| Compound | Space group | Case | Functional | Remark | Calculated widest gap in the density of states around E_F [eV] |
|---|---|---|---|---|---|
| RbGeSbBr₆ | P312, #149 | neutral bromine monovacancy, periodic cell with 27 atoms | DD-RSH-CAM | doubtful | 2.328 |